DFT results

The band of the C-C stretch of CH3 bonded to C (mixed with the rock of CH3 bonded to C; skeletal bend at C bonded to three C and N; the highest in wavenumber of 4 such; 2 modes per cell) at the reacting site before the step O-SiH2(NHtBu)* + H2O → O-SiH2(OH)* + tBuNH2 (earlier: SiH2(NHtBu)2 binds at O-H and loses NHtBu as tBuNH2) on a-InGaZnO₄ surface at a coverage of 6.9 OH/nm² (lateral cell size 1.2 nm²) was studied in rev-vdW-DF2 (remark: not checked against measurements; one small patch, and a learned potential made the glass), where its infrared intensity (per cell, field normal to the surface) equals 17 km/mol.
Within rev-vdW-DF2, the band of the bend of OH bonded to Si (the highest in wavenumber of 3 such; one mode per cell) at the reacting site after the step O-H* + Si(nPr)(OMe)3 → O-Si(OMe)3* + C3H8 on α-cristobalite SiO2(101) with 4.9 single silanols per nm² (1.6 nm² cell) (remark: not checked against measurements; the product may have lower forms) is found to have an infrared intensity (per cell, field normal to the surface) of 5.3 km/mol.
The band of the Al-O stretch of OH bonded to two Al (mixed with the antisymmetric Si-C stretch of CH3 bonded to Si; 2 modes per cell) at the reacting site before the step O-H* + O-SiMe2(NMe2)* → (O)2SiMe2* + HNMe2 (earlier: SiMe2(NMe2)2 binds at O-H and loses NMe2 as HNMe2) on surface-hydroxylated α-Al₂O₃(0001) with bridge-bonded OH at an areal density of 15.3 nm⁻² (lateral cell size 1.4 nm²) was studied in rev-vdW-DF2 (remark: not checked against measurements), where its infrared intensity (per cell, field normal to the surface) equals 25 km/mol.
The band of the antisymmetric stretch of H bonded to Mo and Si (mixed with the symmetric stretch of H bonded to Mo and Si; the higher in wavenumber of 2 such; one mode per cell) at the reacting site before the step SiH2Cl* → SiH2* + Cl* (earlier: SiH2Cl2 dissociates at its bond to Cl) on bare Mo(110) (1.1 nm² cell) was studied in PBEsol (remark: not checked against measurements), where its infrared intensity (per cell, field normal to the surface) equals 2.5 km/mol.
The band of the bend of SiH bonded to two Ge and Si (2 modes per cell) at the reacting site after the step SiH2Cl2(g) → SiHCl2* + H* (at the two atoms of one dimer (bare Si and bare Si)) on clean Si₀.₂₅Ge₀.₇₅(001)-2×1 (lateral cell size 2.5 nm²) was studied in r2SCAN+rVV10 (remark: not checked against measurements; the product may have lower forms), where its infrared intensity (per cell, field normal to the surface) equals 0.7 km/mol.
The band of the rock of NH2 bonded to Si (the lower in wavenumber of 2 such; one mode per cell) at the reacting site after the step N-MoF5* + N2H4 → N-MoF4(NHNH2)* + HF (earlier: MoF6 binds at N-H and loses F as HF; one surface proton had also moved) on NH₂/NH-terminated β-Si₃N₄(0001) (6.0 NH₂ nm⁻², 6.0 NH nm⁻²) (lateral cell size 1.5 nm²) was studied in PBEsol (remark: not checked against measurements; the product may have lower forms; rough, from few k-points), where its infrared intensity (per cell, summed over both in-plane directions) equals 380 km/mol.
The band of the symmetric stretch of H bonded to B and Ge (mixed with the antisymmetric stretch of H bonded to B and Ge; one mode per cell) at the reacting site after the step B2H6(g) → BH3* + BH3(g) (at the two atoms of one dimer (bare Ge and bare Ge)) on H/Ge(001)-(2×1) (fully covered apart from the reacting sites) (lateral cell size 2.6 nm²) was studied in PBEsol (remark: not checked against measurements; the product may have lower forms; rough, from few k-points), where its infrared intensity (per cell, summed over both in-plane directions) equals 110 km/mol.
Within r2SCAN+rVV10, the band of the wag of BH2 bonded to two Si (one mode per cell) at the reacting site after the step B2H6(g) → BH3* + BH3(g) (at the two atoms of one dimer (bare Si and bare Si)) on H/Si(001)-(2×1) (fully covered apart from the reacting sites) (lateral cell size 2.4 nm²) (remark: not checked against measurements; the product may have lower forms) is found to have an infrared intensity (per cell, field normal to the surface) of 1.7 km/mol.
Within PBEsol, the band of the bend of OH bonded to three La (the highest in wavenumber of 3 such; one mode per cell) at the reacting site after the step O-HfCl3* + H2O → O-HfCl2(OH)* + HCl (earlier: HfCl4 binds at O-H and loses Cl as HCl) on La₂O₃(0001) (hexagonal, hydroxylated, 10.0 OH/nm²) (lateral cell size 1.2 nm²) (remark: not checked against measurements; one of several forms of this termination; the product may have lower forms; rough, from few k-points) is found to have an infrared intensity (per cell, summed over both in-plane directions) of 190 km/mol.
Within r2SCAN+rVV10, the band of the antisymmetric deformation of CH3 bonded to N (mixed with the umbrella of CH3 bonded to N; the higher in wavenumber of 2 such; 16 modes per cell) at the reacting site after the step Ta(NMe2)5 → Ta(NMe2)4* + NMe2* on bare Ru(0001) (1.0 nm² cell) (remark: not checked against measurements; the product may have lower forms) is found to have an infrared intensity (per cell, field normal to the surface) of 11 km/mol.
Within PBEsol, the band of the Hf-O stretch of OH bonded to two Hf (mixed with the Hf-Cl stretch of Cl bonded to Hf; the lower in wavenumber of 2 such; one mode per cell) at the reacting site after the step O-HfCl3* + H2O → O-HfCl2(OH)* + HCl (earlier: HfCl4 binds at O-H and loses Cl as HCl) on a-HfO₂ surface at a coverage of 6.7 OH/nm² (lateral cell size 1.2 nm²) (remark: not checked against measurements; one small patch, and a learned potential made the glass; the product may have lower forms; less sure, as it couples to atoms that were held; rough, from few k-points) is found to have an infrared intensity (per cell, summed over both in-plane directions) of 27 km/mol.
The band of the bend of IrH bonded to 9 Ir (the lower in wavenumber of 2 such; one mode per cell) at the reacting site after the step H2O → OH* + H* (H2O dissociates at a bond to H) on bare Ir(111) (1.0 nm² cell) was studied in rev-vdW-DF2 (remark: not checked against measurements; the product may have lower forms), where its infrared intensity (per cell, field normal to the surface) equals 0.0 km/mol.